Relaxed structures from a DFT study of these cases:
- C on O's site with added H near the interface of amorphous SiO2 on amorphous InGaZnO4 (model 2)
- C on O's site near the interface of amorphous SiO2 on amorphous InGaZnO4 (model 2)

They can include metastable forms and reference structures, such as a clean host or a free molecule. Learned potentials proposed many of the starting structures, and made any amorphous part.

A periodic cell (CGa20In20O149Si35Zn20, charge +4), relaxed in r2SCAN:
245
Lattice="11 0 0 0 11 0 0 0 26.7144" pbc="T T T"
O 6.412 1.457 0.043
In 10.998 9.205 0.018
O 0.208 2.247 0.098
O 3.766 9.254 0.126
O 7.365 3.762 0.277
Zn 5.477 10.802 0.429
O 6.907 9.555 0.575
Zn 8.244 1.2 0.729
Zn 0.056 4.104 0.799
O 9.618 10.917 0.844
O 6.912 6.926 0.868
Zn 2.629 7.656 1.159
Ga 2.743 10.591 1.253
O 9.784 8.157 1.426
Zn 2.867 2.66 1.648
O 3.961 6.353 1.62
Zn 0.082 0.946 1.655
O 9.5 5.168 1.845
O 1.515 9.322 1.808
O 4.454 10.959 2.016
In 8.395 9.489 2.11
In 6.4 3.531 2.178
O 2.037 1.048 2.289
O 1.476 4.01 2.257
O 7.84 2.098 2.449
Zn 10.614 6.818 2.448
In 5.639 6.99 2.583
O 4.375 3.37 2.681
O 1.474 6.946 2.849
In 2.878 5.392 3.146
O 6.411 8.786 3.295
O 10.754 1.638 3.432
O 6.865 5.215 3.457
Ga 8.786 5.243 3.615
Ga 1.653 8.65 3.624
Ga 4.841 10.104 3.63
O 8.927 10.701 3.595
Ga 8.915 1.57 3.835
O 3.539 8.751 3.761
In 0.482 3.417 4.088
Zn 1.868 0.698 4.24
Zn 4.703 2.276 4.289
O 4.465 6.293 4.342
O 9.889 6.547 4.318
O 9.411 3.712 4.419
O 6.423 0.064 4.488
O 0.875 10.029 4.622
O 3.805 0.449 4.718
C 6.174 1.167 5.048
O 1.623 4.908 5.057
Zn 6.983 8.697 5.202
Zn 9.903 10.488 5.215
Ga 5.689 5.216 5.317
O 4.414 3.781 5.518
Ga 3.681 7.73 5.453
O 1.742 7.804 5.517
O 8.884 1.428 5.692
O 1.74 2.206 5.67
O 5.087 9.027 5.904
O 8.579 9.264 6.007
In 0.159 6.411 6.125
O 6.605 6.79 6.055
Ga 2.686 3.816 6.173
O 7.011 4.262 6.291
O 6.237 1.166 6.375
In 9.085 3.387 6.537
Ga 1.107 9.479 6.511
In 4.385 10.859 6.685
O 10.996 10.992 6.859
O 9.473 5.444 7.011
O 3.976 6.65 6.971
Ga 0.752 1.583 7.31
Ga 7.697 5.893 7.272
O 2.707 9.77 7.321
Zn 8.272 0.549 7.351
Zn 6.271 2.909 7.484
O 10.923 3.192 7.493
Zn 5.543 7.721 7.524
O 10.889 8.308 7.452
Ga 9.066 8.774 7.686
O 2.822 4.115 7.937
O 8.089 2.363 8.159
O 1.077 6.083 8.157
Ga 2.982 6.014 8.391
O 8.061 7.43 8.4
O 4.418 0.616 8.595
O 8.477 10.205 8.678
O 1.698 1.447 8.877
Zn 3.388 2.487 8.867
Zn 0.243 4.477 8.946
O 7.2 5.168 8.967
O 5.4 8.829 8.989
O 5.382 3.058 9.113
Ga 0.667 7.792 9.245
In 3.48 9.691 9.285
O 2.572 7.689 9.549
O 4.258 5.815 9.764
Ga 8.689 6.098 9.81
Ga 8.657 2.654 9.905
O 10.049 1.459 10.006
Ga 5.696 4.671 9.962
O 0.532 9.557 10.02
O 10.26 7.074 10.143
Zn 9.812 10.524 10.1
O 9.487 4.352 10.194
Ga 0.787 1.9 10.43
In 6.89 8.807 10.43
In 5.252 1.32 10.551
O 1.048 3.766 10.732
O 3.573 2.521 10.835
O 7.388 2.066 11.122
O 3.472 10.584 11.119
Ga 3.726 7.024 11.178
O 7.85 7.003 11.181
O 6.055 10.573 11.319
O 8.666 9.645 11.481
Ga 2.722 3.863 11.665
O 5.938 4.67 11.763
In 1.54 10.061 11.782
O 5.336 7.847 11.854
O 0.916 1.068 12.04
Zn 10.545 4.57 11.968
O 3.027 5.612 12.218
In 9.645 7.88 12.24
O 2.726 8.213 12.282
In 7.544 0.272 12.542
Zn 6.991 3.32 12.703
O 10.828 6.262 12.737
In 6.724 6.32 12.832
In 4.349 9.586 12.858
Zn 1.476 6.997 13.213
O 0.306 8.997 13.296
O 2.558 3.363 13.411
O 6.102 1.819 13.457
O 8.16 4.695 13.47
O 10.384 3.41 13.606
O 9.025 0.709 13.78
O 8.192 7.53 13.817
O 2.431 10.441 13.803
In 0.965 2.012 13.896
O 5.682 10.455 14.156
In 3.461 4.984 14.297
O 5.279 6.141 14.386
Si 1.127 9.794 14.5
Si 9.217 4.062 14.572
Si 5.604 0.971 14.771
O 0.166 0.024 14.968
O 2.184 6.455 15.056
Si 9.519 10.974 15.11
O 4.138 1.435 15.274
Si 8.198 8.075 15.35
O 8.909 9.508 15.262
O 8.293 2.999 15.365
O 4.051 8.186 15.535
O 1.641 2.378 15.741
O 9.884 4.991 15.73
Si 5.312 7.163 15.691
O 6.635 8.041 15.791
O 1.444 8.853 15.752
O 6.62 1.14 16.023
Si 2.554 7.72 16.034
Si 3.153 2.326 16.191
O 3.858 3.905 16.161
O 9.21 0.788 16.454
Si 8.005 1.854 16.47
O 9.004 7.264 16.465
O 5.064 6.154 16.922
Si 9.403 5.819 17.055
Si 4.62 4.689 17.435
O 2.618 7.475 17.604
O 3.17 1.911 17.736
O 8.118 5.106 17.728
O 5.874 3.819 17.874
O 8.015 2.451 17.959
O 10.495 6.036 18.221
Si 7.394 3.853 18.438
O 0.771 0.761 18.478
O 3.593 4.831 18.644
Si 2.049 1.728 18.883
Si 2.556 7.91 19.164
O 9.859 9.777 19.317
O 1.438 3.139 19.375
O 2.987 9.442 19.422
Si 10.874 0.027 19.624
Si 10.858 6.516 19.735
O 1.073 7.569 19.665
O 7.462 3.939 20.043
O 3.567 7.039 20.049
O 2.909 1.02 20.071
Si 3.82 5.464 20.129
O 9.993 1.116 20.466
O 9.697 7.393 20.48
O 0.246 5.176 20.586
O 5.349 5.367 20.565
Si 2.557 10.52 20.559
Si 1.35 3.991 20.743
Si 9.317 8.961 20.65
O 0.964 10.432 20.679
O 7.725 9.05 21.005
O 2.785 4.681 21.089
Si 6.531 4.52 21.224
Si 9.486 0.556 21.903
O 1.067 2.918 21.935
O 9.845 9.921 21.931
O 5.8 3.317 22.025
O 3.154 10.28 22.032
O 7.868 0.541 22.053
O 7.378 5.475 22.188
Si 7.286 10.019 22.248
O 5.692 10.02 22.252
Si 4.409 10.673 22.935
O 4.598 1.256 23.137
O 10.15 1.475 23.063
Si 0.518 2.301 23.301
Si 5.181 2.722 23.352
O 9.636 4.894 23.398
O 8.943 7.321 23.36
Si 8.293 5.824 23.45
O 7.776 9.585 23.759
O 3.938 3.582 24.024
O 0.935 6.143 24.142
O 1.41 1.319 24.275
Si 8.931 8.605 24.337
O 0.521 3.528 24.375
Si 10.837 4.978 24.441
O 4.209 10.078 24.442
O 6.382 2.747 24.477
O 3.17 7.602 24.702
O 7.526 5.548 24.836
O 10.317 9.233 24.827
Si 2.014 6.606 25.245
Si 4.137 8.739 25.319
O 5.616 8.082 25.473
Si 3.528 3.836 25.552
O 2.714 5.2 25.808
O 8.3 7.973 25.76
Si 1.383 1.563 25.875
Si 6.289 2.948 26.05
O 10.373 5.14 26.014
O 2.702 2.559 26.279
O 1.603 0.071 26.519
O 4.892 3.711 26.459
O 1.306 7.385 26.487
Si 6.865 8.139 26.466
In 8.433 5.653 26.666

A periodic cell (CGa20In20O149Si35Zn20, charge +4), relaxed in r2SCAN:
245
Lattice="11 0 0 0 11 0 0 0 26.7144" pbc="T T T"
O 3.447 9.06 0.156
Zn 8.886 1.142 0.338
Zn 10.896 3.646 0.271
O 7.168 3.977 0.401
Zn 5.862 0.189 0.775
O 6.77 7.004 0.778
O 9.742 10.475 0.751
O 6.823 9.539 0.97
Ga 2.59 10.543 1.049
Zn 2.756 7.561 1.237
O 9.864 7.751 1.213
Zn 0.123 6.339 1.592
O 4.29 0.066 1.742
O 4.044 6.244 1.701
Zn 2.144 2.702 1.762
O 0.798 4.305 1.839
O 1.333 9.331 1.862
O 9.028 5.341 1.974
O 1.758 0.889 2.141
O 8.638 1.931 2.147
In 8.652 9.239 2.098
Zn 0.057 0.011 2.157
In 7.717 3.711 2.45
In 5.734 6.865 2.6
O 1.575 6.886 2.838
O 3.431 3.421 2.925
In 2.989 5.386 3.341
O 7.547 7.892 3.439
Ga 4.445 10.415 3.449
O 9.541 10.677 3.398
O 6.842 5.269 3.621
Ga 8.58 6.284 3.564
Ga 1.651 8.611 3.64
O 3.596 8.811 3.637
Ga 9.371 1.608 3.846
In 10.994 4.184 3.802
O 6.256 0.038 3.978
O 0.197 2.087 3.952
Zn 4.68 2.507 3.985
O 9.018 3.548 4.251
Zn 1.721 0.99 4.382
O 10.212 6.176 4.36
O 4.559 6.433 4.422
O 3.665 0.633 4.554
C 6.068 1.174 4.604
O 0.96 10.064 4.684
O 1.62 4.799 5.112
Zn 6.98 8.665 5.299
Zn 9.924 10.421 5.283
Ga 5.776 5.228 5.351
O 4.488 3.84 5.463
O 1.83 7.806 5.475
Ga 3.767 7.834 5.491
O 8.949 1.256 5.649
O 6.151 1.178 5.886
O 5.143 9.137 5.866
O 8.719 9.067 5.936
O 2.297 1.89 6.245
Ga 2.757 3.706 6.177
O 6.661 6.767 6.178
In 0.316 6.351 6.254
In 9.13 3.323 6.41
O 7.061 4.229 6.359
In 4.224 0.09 6.536
Ga 1.145 9.484 6.53
O 9.551 5.355 7.003
O 3.989 6.764 7.022
O 0.005 10.987 6.994
Ga 7.771 5.791 7.346
O 2.772 9.775 7.275
Zn 6.327 2.763 7.396
Zn 8.854 0.583 7.524
Ga 0.9 1.538 7.456
O 10.952 3.103 7.475
O 10.991 8.266 7.467
Zn 5.6 7.725 7.573
Ga 9.144 8.687 7.679
O 2.908 4.157 7.929
O 8.159 2.313 8.105
O 1.13 6.056 8.257
Ga 3.051 6.01 8.412
O 8.178 7.347 8.425
O 4.498 0.63 8.504
O 8.609 10.116 8.683
Zn 3.407 2.527 8.886
Zn 0.252 4.415 8.924
O 5.456 3.035 9.037
O 5.493 8.814 9.037
O 1.757 1.422 9.068
O 7.285 5.114 9.054
In 3.595 9.715 9.231
Ga 0.736 7.792 9.317
O 2.645 7.723 9.565
O 4.328 5.825 9.777
Ga 8.659 2.685 9.879
Ga 8.756 6.096 9.872
O 10.032 1.441 9.995
Ga 5.727 4.625 9.964
O 0.578 9.563 10.039
O 9.556 4.34 10.21
O 10.323 7.088 10.219
Zn 9.853 10.48 10.174
In 5.313 1.328 10.487
Ga 0.743 1.912 10.512
In 6.939 8.803 10.498
O 3.722 2.622 10.84
O 1.076 3.763 10.772
O 7.404 2.1 11.11
O 3.525 10.606 11.08
Ga 3.772 7.043 11.181
O 7.901 7.003 11.229
O 6.095 10.6 11.316
O 8.686 9.655 11.542
Ga 2.762 3.874 11.678
O 5.952 4.685 11.774
In 1.603 10.087 11.771
O 5.375 7.866 11.88
Zn 10.604 4.59 12.004
O 0.89 1.062 12.1
O 3.044 5.638 12.218
In 9.674 7.886 12.306
O 2.769 8.237 12.29
In 7.553 0.307 12.566
Zn 6.99 3.34 12.708
O 10.855 6.267 12.81
In 4.379 9.615 12.848
In 6.735 6.325 12.86
Zn 1.51 7.032 13.218
O 0.335 9.027 13.284
O 2.56 3.385 13.422
O 6.135 1.84 13.484
O 8.141 4.704 13.519
O 10.372 3.43 13.64
O 9.022 0.712 13.824
O 2.455 10.463 13.804
In 0.955 2.042 13.928
O 8.195 7.54 13.854
O 5.689 10.481 14.159
In 3.458 5.02 14.302
O 5.266 6.192 14.4
Si 1.142 9.824 14.494
Si 9.204 4.076 14.612
Si 5.612 0.992 14.786
O 0.18 0.05 14.98
O 2.183 6.479 15.081
Si 9.534 10.976 15.146
O 4.146 1.467 15.283
O 8.963 9.491 15.305
O 8.303 3.005 15.421
Si 8.174 8.096 15.381
O 4.027 8.226 15.572
Si 5.295 7.216 15.704
O 1.649 2.437 15.753
O 9.857 5.016 15.77
O 6.598 8.129 15.773
O 1.428 8.88 15.752
O 6.62 1.134 16.046
Si 2.532 7.749 16.061
Si 3.165 2.374 16.189
O 3.885 3.944 16.153
O 9.211 0.783 16.491
Si 8 1.847 16.507
O 8.875 7.241 16.529
O 5.077 6.2 16.939
Si 9.379 5.826 17.104
Si 4.625 4.732 17.438
O 2.571 7.528 17.636
O 3.149 1.976 17.737
O 5.876 3.863 17.886
O 8.185 5.06 17.878
O 7.973 2.416 18.006
O 10.519 6.143 18.198
O 0.714 0.815 18.413
Si 7.374 3.819 18.51
O 3.56 4.863 18.617
Si 1.975 1.8 18.833
Si 2.533 7.957 19.2
O 9.781 9.831 19.241
O 1.333 3.204 19.317
Si 10.796 0.087 19.55
O 2.951 9.492 19.466
Si 10.813 6.597 19.733
O 1.061 7.612 19.738
O 2.817 1.109 20.039
O 3.565 7.065 20.044
O 7.354 3.834 20.12
Si 3.748 5.476 20.116
O 9.883 1.192 20.343
O 9.63 7.474 20.441
Si 2.475 10.614 20.54
O 0.126 5.229 20.569
O 5.25 5.285 20.598
Si 9.209 9.036 20.578
O 0.877 10.51 20.625
Si 1.23 4.044 20.692
O 7.613 9.093 20.944
O 2.661 4.731 21.046
Si 6.411 4.436 21.284
O 7.669 0.604 21.843
Si 9.294 0.648 21.754
O 9.714 10.035 21.828
O 0.921 2.978 21.885
O 3.073 10.462 22.017
O 5.681 3.266 22.134
O 7.249 5.428 22.215
Si 7.156 10.076 22.176
O 5.569 9.904 22.32
O 9.907 1.577 22.937
Si 4.312 10.63 23
Si 0.314 2.321 23.202
O 9.585 5.147 23.327
O 8.611 7.482 23.27
O 4.759 1.129 23.387
Si 8.155 5.936 23.421
Si 5.171 2.669 23.512
O 7.759 9.836 23.697
O 1.2 1.264 24.094
O 3.817 3.377 24.149
O 0.989 6.03 24.23
O 0.26 3.503 24.33
Si 8.786 8.731 24.269
Si 10.735 5.018 24.401
O 3.834 9.955 24.404
O 6.353 2.929 24.618
O 10.294 9.108 24.648
O 7.466 5.682 24.843
O 3.236 7.352 24.859
Si 2.08 6.351 25.372
Si 3.981 8.7 25.37
O 5.563 8.421 25.528
Si 1.101 1.295 25.703
Si 3.396 3.505 25.691
O 8.165 8.276 25.764
O 2.71 4.95 25.957
O 10.225 5.138 25.987
Si 6.293 2.929 26.223
O 2.256 2.411 26.283
O 1.453 10.822 26.282
O 10.712 1.851 26.419
In 10.993 8.977 26.536
O 4.699 3.13 26.619
O 1.309 7.102 26.627
Si 6.766 8.338 26.554
O 6.915 1.463 26.678
In 8.318 5.819 26.664

A periodic cell (CGa20In20O149Si35Zn20, charge +4), relaxed in r2SCAN:
245
Lattice="11 0 0 0 11 0 0 0 26.7144" pbc="T T T"
O 6.794 1.542 0.038
Zn 8.87 1.212 0.248
O 3.428 9.006 0.163
O 7.039 3.989 0.355
Zn 5.688 0.136 0.569
O 6.852 9.648 0.589
O 9.638 10.539 0.747
Zn 10.352 3.696 0.793
O 6.847 7.079 0.888
Ga 2.628 10.499 1.137
Zn 2.663 7.455 1.161
O 9.775 7.982 1.538
Zn 2.112 2.712 1.63
O 4.049 6.223 1.673
O 9.226 5.221 1.808
O 4.364 10.895 1.836
O 1.313 9.349 1.906
O 8.808 2.292 1.979
O 0.819 4.168 1.993
Zn 10.821 6.486 2.139
In 8.386 9.414 2.089
Zn 0.043 10.994 2.073
O 1.764 0.898 2.225
In 6.795 3.033 2.276
In 5.685 6.981 2.622
O 1.595 6.907 2.847
O 3.109 3.303 3.175
In 2.992 5.358 3.254
O 6.461 8.876 3.3
O 9.475 10.817 3.359
Ga 4.869 10.162 3.523
Ga 8.748 5.284 3.59
O 6.924 5.476 3.642
Ga 1.686 8.637 3.636
Ga 9.358 1.723 3.651
O 3.574 8.809 3.739
Zn 4.724 2.46 3.817
In 0.362 3.924 3.992
Zn 1.955 0.951 4.225
O 6.747 0.252 4.258
O 0.124 1.882 4.287
O 10.346 5.994 4.264
O 4.04 0.617 4.423
O 9.191 3.61 4.356
O 4.532 6.365 4.429
O 0.975 10.089 4.693
O 1.792 4.851 5.223
Zn 9.988 10.428 5.166
C 7.086 0.927 5.259
O 8.308 1.404 5.345
Ga 5.877 5.255 5.275
Zn 6.963 8.713 5.251
O 4.731 3.729 5.428
Ga 3.771 7.829 5.444
O 1.804 7.829 5.511
O 5.115 9.21 5.894
O 8.699 9.181 5.903
O 2.46 1.887 6.11
Ga 3.007 3.717 6.115
O 6.288 1.189 6.243
In 0.373 6.351 6.213
O 6.663 6.858 6.163
O 7.156 4.323 6.387
In 4.274 0.197 6.477
In 9.178 3.492 6.484
Ga 1.163 9.484 6.498
O 10.873 0.179 6.874
O 9.581 5.51 7.041
O 3.989 6.85 7.022
Ga 1.014 1.62 7.264
O 2.708 9.984 7.271
Zn 6.432 2.824 7.44
O 0.051 3.191 7.363
Ga 7.773 5.929 7.354
Zn 5.588 7.843 7.531
O 10.988 8.354 7.474
Ga 9.132 8.786 7.651
O 3.041 4.162 7.878
Zn 9.338 0.732 8.028
O 8.32 2.387 8.109
O 1.175 6.079 8.241
Ga 3.091 6.028 8.383
O 8.176 7.454 8.45
O 4.497 0.688 8.504
Zn 3.471 2.528 8.85
O 8.659 10.125 8.793
O 1.754 1.479 8.934
Zn 0.323 4.441 8.921
O 5.497 8.862 9.046
O 5.566 3.058 9.08
O 7.337 5.176 9.053
In 3.597 9.773 9.184
Ga 0.765 7.826 9.294
O 2.671 7.765 9.548
O 4.356 5.843 9.76
O 10.046 1.42 9.927
Ga 8.686 2.749 9.938
Ga 8.809 6.143 9.865
Ga 5.778 4.672 9.963
O 0.623 9.603 10.03
O 9.61 4.372 10.208
O 10.368 7.12 10.221
Zn 9.886 10.402 10.342
Ga 0.796 1.887 10.43
In 5.35 1.329 10.471
In 6.986 8.807 10.465
O 1.106 3.743 10.729
O 3.722 2.596 10.802
O 7.456 2.102 11.137
O 3.552 10.616 11.066
O 7.941 7.004 11.242
Ga 3.801 7.054 11.16
O 6.129 10.604 11.307
Ga 2.796 3.873 11.644
O 8.686 9.624 11.638
O 5.97 4.687 11.774
In 1.65 10.07 11.774
O 5.415 7.862 11.863
O 0.877 1.045 12.029
Zn 10.652 4.571 12.004
O 3.073 5.633 12.195
O 2.813 8.235 12.29
In 9.694 7.849 12.362
In 7.536 0.28 12.627
Zn 6.992 3.332 12.723
O 10.903 6.244 12.807
In 4.43 9.617 12.806
In 6.751 6.321 12.863
Zn 1.56 7.014 13.208
O 0.371 9.002 13.278
O 2.571 3.367 13.381
O 6.119 1.839 13.494
O 8.161 4.685 13.508
O 10.391 3.408 13.62
O 9.053 0.693 13.824
O 2.467 10.472 13.79
In 0.972 2.007 13.878
O 8.221 7.485 13.891
O 5.73 10.468 14.146
In 3.476 4.98 14.296
O 5.283 6.159 14.402
Si 1.171 9.805 14.492
Si 9.219 4.045 14.598
Si 5.614 0.975 14.795
O 0.195 0.016 14.978
O 2.213 6.453 15.064
Si 9.552 10.947 15.148
O 4.14 1.408 15.292
O 8.961 9.468 15.295
O 8.318 2.96 15.387
Si 8.204 8.057 15.414
O 4.059 8.187 15.608
O 1.642 2.393 15.711
Si 5.314 7.16 15.726
O 1.472 8.858 15.741
O 9.854 4.979 15.767
O 6.629 8.057 15.816
O 6.63 1.115 16.045
O 3.869 3.881 16.146
Si 2.555 7.711 16.065
Si 3.144 2.314 16.189
O 9.221 0.75 16.492
Si 8.018 1.823 16.497
O 8.953 7.231 16.553
O 5.072 6.127 16.94
Si 9.369 5.776 17.11
Si 4.603 4.664 17.44
O 2.55 7.46 17.634
O 3.105 1.887 17.727
O 8.106 5.05 17.813
O 5.843 3.78 17.889
O 7.997 2.408 17.986
O 10.487 5.995 18.243
O 0.69 0.712 18.439
Si 7.353 3.791 18.491
O 3.516 4.797 18.596
Si 1.955 1.696 18.851
Si 2.49 7.873 19.204
O 1.323 3.104 19.328
O 9.772 9.717 19.272
O 2.916 9.403 19.474
Si 10.773 10.984 19.58
O 1.014 7.526 19.723
Si 10.794 6.478 19.768
O 2.811 1.001 20.047
O 7.36 3.809 20.099
Si 3.721 5.391 20.104
O 3.503 6.975 20.059
O 9.848 1.074 20.372
O 5.248 5.243 20.515
O 9.607 7.354 20.465
O 0.146 5.125 20.613
Si 9.199 8.92 20.609
Si 2.455 10.513 20.568
Si 1.238 3.923 20.721
O 0.858 10.424 20.66
O 7.601 8.986 20.964
O 2.681 4.604 21.051
Si 6.392 4.409 21.247
Si 9.299 0.533 21.803
O 7.677 0.485 21.925
O 0.949 2.818 21.879
O 9.707 9.912 21.865
O 3.043 10.321 22.047
O 5.623 3.246 22.075
O 7.205 5.412 22.182
Si 7.146 9.956 22.207
O 5.553 9.851 22.321
O 9.925 1.47 22.965
Si 4.294 10.568 23.003
Si 0.336 2.22 23.231
O 4.654 1.11 23.283
O 8.747 7.304 23.29
Si 5.07 2.642 23.434
O 9.453 4.874 23.385
Si 8.115 5.807 23.432
O 7.722 9.622 23.716
O 3.734 3.37 24.085
O 1.17 1.176 24.187
O 0.334 3.438 24.3
O 0.765 6.01 24.256
Si 8.825 8.575 24.272
O 6.269 2.84 24.541
Si 10.625 4.861 24.465
O 3.935 9.947 24.467
O 10.275 9.074 24.722
O 7.333 5.612 24.816
O 3.039 7.405 24.783
Si 1.895 6.392 25.334
Si 3.935 8.623 25.367
O 5.48 8.143 25.517
Si 3.296 3.567 25.619
O 8.182 8.042 25.733
Si 1.042 1.344 25.794
O 2.631 5.014 25.875
O 10.075 4.95 26.005
Si 6.191 2.974 26.128
O 2.246 2.442 26.295
O 1.418 10.893 26.44
O 10.683 1.949 26.506
O 4.617 3.224 26.543
Si 6.755 8.255 26.462
O 1.183 7.142 26.616
In 10.889 8.943 26.646
In 8.214 5.724 26.652

A periodic cell (CGa20In20O149Si35Zn20, charge +3, net moment 1 μB), relaxed in r2SCAN:
245
Lattice="11 0 0 0 11 0 0 0 26.7144" pbc="T T T"
O 1.308 7.133 0.029
In 0.027 9.243 0.085
O 6.582 1.091 0.247
Zn 8.671 1.458 0.225
O 3.819 9.255 0.171
O 6.744 6.529 0.641
Zn 5.554 10.549 0.616
Zn 10.688 3.728 0.713
O 9.608 10.828 0.802
O 6.741 9.068 1.065
Ga 2.664 10.697 1.192
Zn 2.77 7.754 1.27
Zn 10.926 1.039 1.657
Zn 2.431 2.819 1.667
O 3.95 6.301 1.672
Zn 10.988 6.547 1.69
O 10.011 8.248 1.685
O 9.537 2.444 1.758
O 9.317 5.399 1.767
O 1.544 9.355 1.778
O 4.305 0.101 1.943
O 1.054 4.294 2.038
In 8.521 9.558 2.133
O 1.75 1.07 2.189
In 5.733 6.559 2.496
O 6.382 4.176 2.736
O 1.527 6.988 2.865
O 3.403 3.412 3.173
In 2.829 5.392 3.244
C 6.329 3.121 3.276
In 8.501 2.169 3.478
Ga 8.798 5.825 3.502
O 8.672 0.005 3.641
O 7.404 7.021 3.6
Ga 1.523 8.706 3.602
Ga 4.551 10.282 3.578
O 3.449 8.807 3.733
In 0.102 4.064 3.899
O 6.315 9.945 3.955
Zn 1.839 1.119 4.228
O 0.06 2.009 4.189
Zn 4.631 2.452 4.327
O 8.961 4.053 4.337
O 10.397 6.213 4.291
O 4.513 6.299 4.416
O 3.76 0.663 4.537
O 0.804 10.148 4.615
Zn 10.224 0.374 4.931
Zn 6.782 8.306 5.051
Ga 7.327 0.025 5.234
O 1.594 4.846 5.226
Ga 3.608 7.797 5.414
O 1.709 7.909 5.566
O 8.598 1.496 5.654
O 4.372 3.704 5.857
Ga 5.245 5.36 5.928
O 8.094 9.468 6.01
O 5.992 1.086 6.057
O 4.786 9.077 6.104
O 2.233 1.885 6.246
In 0.205 6.435 6.211
Ga 2.577 3.713 6.314
O 6.851 4.371 6.423
O 6.438 6.876 6.353
In 8.987 3.517 6.47
Ga 0.943 9.577 6.457
In 4.141 0.143 6.568
O 10.771 0.178 6.894
O 3.925 6.503 6.936
O 9.4 5.52 7.019
Zn 6.219 2.643 7.287
Ga 0.852 1.581 7.45
O 10.867 3.158 7.432
Ga 7.627 5.915 7.404
O 10.721 8.416 7.376
O 2.439 10.102 7.35
Zn 5.393 7.93 7.615
Ga 8.881 8.902 7.597
Zn 9.004 0.805 7.742
O 2.585 4.162 8.109
O 8.105 2.468 8.151
O 0.982 6.176 8.204
Ga 2.908 6.053 8.441
O 8.064 7.513 8.469
O 4.368 0.667 8.597
O 8.496 10.262 8.749
Zn 3.355 2.534 8.925
Zn 0.334 4.417 8.891
O 5.405 3.085 8.985
O 1.65 1.473 9.087
O 7.23 5.221 9.114
Ga 0.603 7.883 9.232
O 5.251 8.799 9.208
In 3.369 9.822 9.233
O 2.53 7.763 9.457
O 4.247 5.856 9.764
Ga 8.59 2.798 9.917
Ga 8.727 6.181 9.871
O 9.938 1.488 9.983
Ga 5.661 4.645 9.952
O 0.531 9.644 10.006
O 9.522 4.415 10.229
O 10.27 7.177 10.241
Zn 9.78 10.495 10.218
In 5.3 1.351 10.443
Ga 0.647 1.937 10.535
In 6.876 8.823 10.484
O 1.024 3.781 10.796
O 3.724 2.663 10.864
O 7.348 2.136 11.124
O 3.429 10.655 11.117
Ga 3.767 7.069 11.166
O 7.86 7.045 11.258
O 6.038 10.624 11.335
O 8.627 9.674 11.578
Ga 2.719 3.887 11.681
O 5.89 4.714 11.771
In 1.527 10.099 11.793
O 5.341 7.873 11.937
Zn 10.541 4.613 12.002
O 0.799 1.074 12.118
O 3.023 5.651 12.219
O 2.715 8.246 12.216
In 9.624 7.903 12.334
In 7.51 0.323 12.582
Zn 6.91 3.362 12.71
O 10.806 6.278 12.818
In 4.346 9.658 12.808
In 6.697 6.339 12.868
Zn 1.501 6.991 13.137
O 0.297 9.029 13.295
O 2.513 3.386 13.425
O 6.135 1.844 13.526
O 8.088 4.699 13.532
O 10.329 3.435 13.641
O 9.01 0.697 13.826
O 2.43 10.434 13.82
In 0.908 2.053 13.947
O 8.168 7.516 13.891
O 5.666 10.473 14.166
In 3.453 4.991 14.301
O 5.256 6.151 14.435
Si 1.12 9.798 14.513
Si 9.16 4.073 14.615
Si 5.6 0.977 14.807
O 0.162 0.024 15.003
O 2.151 6.451 15.009
Si 9.514 10.958 15.147
O 4.126 1.454 15.27
O 8.922 9.482 15.314
O 8.28 2.991 15.432
Si 8.152 8.079 15.413
O 4.001 8.173 15.611
Si 5.277 7.175 15.739
O 1.63 2.409 15.771
O 9.824 5.014 15.766
O 6.578 8.091 15.82
O 1.408 8.839 15.762
Si 2.493 7.68 16.031
O 6.601 1.118 16.076
Si 3.147 2.335 16.201
O 3.854 3.911 16.177
O 9.199 0.765 16.492
Si 7.991 1.83 16.517
O 8.887 7.249 16.56
O 5.07 6.154 16.974
Si 9.373 5.818 17.113
Si 4.644 4.671 17.449
O 2.498 7.33 17.584
O 3.172 1.866 17.728
O 5.913 3.798 17.831
O 8.17 5.057 17.874
O 8.014 2.397 18.018
O 10.52 6.094 18.21
O 0.742 0.732 18.452
Si 7.391 3.796 18.504
O 3.648 4.744 18.686
Si 2.033 1.681 18.861
Si 2.558 7.816 19.13
O 1.448 3.112 19.326
O 2.946 9.373 19.274
O 9.804 9.756 19.32
Si 10.852 10.987 19.601
Si 10.848 6.486 19.757
O 1.136 7.448 19.772
O 2.884 0.936 20.034
O 3.666 7.005 19.96
O 7.363 3.822 20.106
Si 3.812 5.421 20.159
O 10.015 1.095 20.462
O 0.131 5.086 20.547
O 9.71 7.385 20.501
Si 2.546 10.413 20.461
O 0.955 10.335 20.604
Si 1.292 3.959 20.693
O 5.272 5.231 20.746
Si 9.309 8.947 20.683
O 2.672 4.734 21.065
O 7.73 9.018 21.088
Si 6.528 4.444 21.341
O 1.048 2.854 21.849
Si 9.496 0.54 21.9
O 9.873 9.916 21.93
O 3.191 10.039 21.879
O 7.878 0.528 22.036
O 7.449 5.498 22.118
O 5.946 3.264 22.277
Si 7.311 10.014 22.324
O 5.721 9.972 22.362
O 4.375 1.174 22.86
Si 4.331 10.563 22.869
O 10.169 1.441 23.064
Si 0.549 2.269 23.244
Si 5.117 2.49 23.393
O 9.659 4.971 23.4
Si 8.295 5.87 23.428
O 8.9 7.382 23.415
O 7.856 9.67 23.834
O 1.531 1.296 24.125
O 3.967 3.43 24.106
O 0.521 3.497 24.292
O 0.991 6.058 24.334
O 4.045 9.996 24.371
Si 10.832 4.927 24.478
Si 8.928 8.62 24.45
O 6.138 2.054 24.578
O 7.439 5.597 24.751
O 3.159 7.516 24.934
O 10.369 9.162 24.893
Si 4.13 8.734 25.359
Si 2.075 6.434 25.465
O 5.667 8.207 25.474
Si 1.434 1.428 25.733
Si 3.648 3.667 25.661
O 2.878 5.061 25.922
O 8.289 8.074 25.893
O 10.27 4.996 26.016
Si 6.318 2.474 26.119
O 2.665 2.461 26.317
O 1.684 10.934 26.34
O 7.741 3.192 26.436
O 0.114 1.995 26.481
O 5.026 3.42 26.53
Si 6.833 7.946 26.549
In 8.233 5.228 26.585
